Compound; Symmetry; Functional; Volume [Å3/atom]
Ag2S2SnTe; Imm2; PBEsol; 26
ZrTi3Co2Ge2; Pm; MS-B86bl; 15
CuNi2Sc3; P-3m1; r2SCAN+rVV10; 16
Cu2HgSSe3Si; Cm; HSE06; 22